Computed values

| Formula | Symmetry | Case | Theory | Remark | Work function [eV] |
|---|---|---|---|---|---|
| CrSc$_{2}$C$_{2}$ | No. 12 | (001) face, 22.0 Å thick layer | DFT-LDA | - | 3.42 |
| PtCs$_{3}$O$_{4}$ | No. 139 | (100) face, 16.8 Å thick layer | GGA-PBEsol | - | 4.29 |
| AlIrRuTi | No. 216 | (110) face, 10.7 Å thick layer | r2SCAN+SOC | - | 4.56 |
| In$_{2}$AuBaGe | No. 107 | (100) face, 9.3 Å thick layer | GGA-PBEsol | - | 3.71 |
| AlZnAu$_{2}$La | No. 119 | (100) face, 4.2 Å thick layer | GGA-PBEsol | - | 3.97 |
| In$_{2}$AuPd$_{8}$ | No. 12 | (001) face, 6.0 Å thick layer | r2SCAN meta-GGA | - | 4.40 |
| Sn$_{2}$Si$_{7}$C | No. 160 | (11-20) face, 5.8 Å thick layer | DFT-LDA | - | 4.90 |
| Pb3SnS4 | C2/m | (010) surface, 6.2 Å film | GGA-PBEsol | doubtful | 3.84 |
| CaNi2In2 | C2/m | (010) surface, 6.0 Å film | HSE12s | - | 3.69 |
| GaZn$_{8}$Ni$_{6}$ | No. 148 | (10-11) face, 11.1 Å thick layer | SOGGA | - | 4.35 |
| SnZrTeS$_{3}$ | - | bismuth replacing sulfur (site 1 of 3) in a sheet, substitution level 1/18 | r2SCAN meta-GGA | doubtful | 5.21 |
| Pt$_{2}$BaAsSb | No. 11 | (010) face, 6.9 Å thick layer | r2SCAN meta-GGA | doubtful: the cell's symmetry or starting geometry may have kept it from a lower structure | 3.59 |
| ordered Zr$_{0.5}$Ti$_{1.5}$CS | No. 156 | (11-20) face, 8.1 Å thick layer | HSE06 hybrid DFT | - | 3.38 |
| Sn$_{2}$Au$_{2}$Pd | No. 15 | (001) face, 6.6 Å thick layer | r2SCAN meta-GGA | - | 4.30 |
| MnNbLaGe$_{2}$ | No. 119 | (100) face, 4.0 Å thick layer | GGA-PBEsol | - | 3.69 |
| MoTa$_{3}$ | - | thin film exposing the (100) face, approx. thickness: 9 Å, orientation: {110} (parent cubic basis), substitution: W for outermost Mo | HSE06 hybrid DFT | - | 4.92 |
| TaNb2 | I4/mmm | (001) surface, 14.8 Å film | r2SCAN+SOC | - | 3.62 |
| Al$_{2}$Au$_{8}$Y | No. 12 | (110) face, 12.1 Å thick layer | r2SCAN meta-GGA | - | 4.72 |
| HfAs | No. 63 | (110) face, 10.0 Å thick layer | HSE06 hybrid DFT | - | 4.43 |
| Ti2PtSi2 | P4/mbm | (100) surface, 6.2 Å film | WC | - | 3.75 |
| PtCo | No. 141 | (110) face, 9.2 Å thick layer | GGA-PBEsol | - | 4.93 |
| FeSr$_{2}$BaO$_{5}$ | - | thin film exposing the (010) face, around 12 Å in thickness, indices relative to the ordered structure's axes | vdW-DF-cx | doubtful | 3.22 |
| NiLaO$_{3}$ | No. 15 | (010) face, 10.9 Å thick layer | HISS | doubtful: this k-mesh is coarse for a metal | 6.43 |
| GaZnScCa | - | thin film exposing the (110) face, ≈7-Å-thick layer | vdW-DF-cx | - | 3.65 |
| InAg | No. 11 | (100) face, 6.5 Å thick layer | HSE06 hybrid DFT | - | 3.95 |
| NiTeS | No. 156 | free-standing 2D crystal, N = 4 layers | DFT-LDA | doubtful | 4.72 |
| AgPdSrBa | No. 216 | (110) face, 8.1 Å thick layer | DFT-LDA | - | 2.72 |
| NiLaGe | No. 129 | (100) face, 10.5 Å thick layer | mBEEF | - | 2.90 |
| PdMgSrBa | No. 160 | (11-20) face, 6.9 Å thick layer | HSE06 hybrid DFT | - | 2.70 |
| LaRuAsO | P4/nmm | (100) surface, 8.2 Å film | HSE06 hybrid DFT | - | 3.60 |
| Ru$_{2}$WTa$_{3}$ | - | thin film exposing the (101) face, thickness ≈ 9 Å, indexed as {310} in the underlying cubic cell | HSE06 hybrid DFT | - | 4.28 |
| Ir$_{4}$In$_{2}$CaGe$_{4}$ | No. 121 | (100) face, 10.3 Å thick layer | vdW-DF3-opt1 | - | 4.73 |